{"formula": "hexagonal YAu4Zn6", "sg": "P-6m2", "xc": "r2SCAN meta-GGA", "shear modulus [GPa]": 14.6, "Young's modulus (Y) [GPa]": 42.0, "Poisson ratio": 0.44, "ρ_calc [g cm⁻³]": 11, "hydrostatic bulk modulus [GPa]": 107, "universal anisotropy index A^U": 0.42}
{"formula": "rhombohedral Mg2PtGaO6", "sg": "R3", "xc": "r2SCAN meta-GGA", "shear modulus [GPa]": 82.9, "Young's modulus (Y) [GPa]": 217, "Poisson ratio": 0.31, "ρ_calc [g cm⁻³]": 6.66, "hydrostatic bulk modulus [GPa]": 190, "universal anisotropy index A^U": 0.18}
{"formula": "tetragonal CaY2Rh2", "sg": "P4/mbm", "xc": "r2SCAN meta-GGA", "shear modulus [GPa]": 21.3, "Young's modulus (Y) [GPa]": 58.6, "Poisson ratio": 0.38, "ρ_calc [g cm⁻³]": 6.16, "hydrostatic bulk modulus [GPa]": 79.4, "universal anisotropy index A^U": 0.82}
{"formula": "tetragonal NaHF2", "sg": "I4/mcm", "measured": "NaHF2 (R-3m): density = 2.14 g/cm³", "xc": "r2SCAN meta-GGA", "shear modulus [GPa]": 25.5, "Young's modulus (Y) [GPa]": 64.3, "Poisson ratio": 0.26, "ρ_calc [g cm⁻³]": 2.70, "hydrostatic bulk modulus [GPa]": 43.6, "universal anisotropy index A^U": 1.6}
{"formula": "monoclinic Mn2TiF8", "sg": "C2/m", "xc": "r2SCAN+U", "shear modulus [GPa]": 25.6, "Young's modulus (Y) [GPa]": 68.3, "Poisson ratio": 0.33, "ρ_calc [g cm⁻³]": 3.87, "hydrostatic bulk modulus [GPa]": 54.8, "universal anisotropy index A^U": 3.6}
{"formula": "scheelite-type AgTcO4", "sg": "I41/a", "xc": "r2SCAN meta-GGA", "shear modulus [GPa]": 13.5, "Young's modulus (Y) [GPa]": 37.2, "Poisson ratio": 0.38, "ρ_calc [g cm⁻³]": 5.52, "hydrostatic bulk modulus [GPa]": 49.7, "universal anisotropy index A^U": 0.22}
{"formula": "rhombohedral FeTa3(PO4)6", "sg": "R3", "xc": "r2SCAN+U", "shear modulus [GPa]": 44.5, "Young's modulus (Y) [GPa]": 110, "Poisson ratio": 0.23, "ρ_calc [g cm⁻³]": 4.05, "hydrostatic bulk modulus [GPa]": 65.1, "universal anisotropy index A^U": 1.5}
{"formula": "triclinic C18H12Lu2O14", "sg": "P-1", "xc": "r2SCAN+rVV10", "shear modulus [GPa]": 14.7, "Young's modulus (Y) [GPa]": 38.7, "Poisson ratio": 0.32, "ρ_calc [g cm⁻³]": 2.80, "hydrostatic bulk modulus [GPa]": 26.5, "universal anisotropy index A^U": 4.4}
{"formula": "MnTiO3", "sg": "C2/m", "measured": "MnTiO3 (LiNbO3 structure (MnTiO3 II), R3c): bulk modulus = 158 GPa (isothermal); MnTiO3 (R-3): density = 4.604 g/cm³ (X-ray density)", "xc": "r2SCAN+U", "shear modulus [GPa]": 38.4, "Young's modulus (Y) [GPa]": 104, "Poisson ratio": 0.35, "ρ_calc [g cm⁻³]": 4.27, "hydrostatic bulk modulus [GPa]": 102, "universal anisotropy index A^U": 3.3}
{"formula": "PdSiTe3", "sg": "C2/m", "xc": "r2SCAN+rVV10", "shear modulus [GPa]": 12.9, "Young's modulus (Y) [GPa]": 32.7, "Poisson ratio": 0.26, "ρ_calc [g cm⁻³]": 5.77, "hydrostatic bulk modulus [GPa]": 19.7, "universal anisotropy index A^U": 3.0}
{"formula": "monoclinic Hf2NiPt", "sg": "P2_1/m", "xc": "r2SCAN meta-GGA", "shear modulus [GPa]": 49.2, "Young's modulus (Y) [GPa]": 135, "Poisson ratio": 0.37, "ρ_calc [g cm⁻³]": 14.6, "hydrostatic bulk modulus [GPa]": 174, "universal anisotropy index A^U": 3.1}
{"formula": "hexagonal Nb4SnB2P", "sg": "P-6m2", "xc": "r2SCAN meta-GGA", "shear modulus [GPa]": 113, "Young's modulus (Y) [GPa]": 281, "Poisson ratio": 0.24, "ρ_calc [g cm⁻³]": 7.36, "hydrostatic bulk modulus [GPa]": 181, "universal anisotropy index A^U": 0.29}